Simulation summary

compound	symmetry	functional	shear sound speed (polycrystalline) [km/s]	θ_D from the mean sound velocity [K]
tetragonal Ba2Co2OSe2F2	I4/mmm, No. 139	PBEsol	2.342	298.6